First-principles data

Q: What does r²SCAN give for VGa3 (I4/mmm)?
A: The ⟨q_Bader⟩(V) is 0.77 e and the ⟨q_Bader⟩(Ga) is -0.26 e.